Computed values

According to MACE-MPA-0 (machine-learned potential), ordered Ba₀.₇₅Sr₀.₂₅O in Pm3̄m, cubic (+4.5% [001] uniaxial strain) has an atomic volume of 21.4 Å^3/atom.